{"formula": "Sr2Ni(SeO3)3", "sg": "P-1", "xc": "r2SCAN+U", "elastic constant (C44) [GPa]": 27.8, "elastic constant (C55) [GPa]": 34.0, "elastic constant (C66) [GPa]": 27.6, "elastic constant (C14) [GPa]": 0.8, "elastic constant (C15) [GPa]": -0.5, "elastic constant (C16) [GPa]": 2.4}
{"formula": "elpasolite BiAgCs2Cl6", "xc": "r2SCAN+rVV10", "mean electron effective mass [electron masses]": 0.39}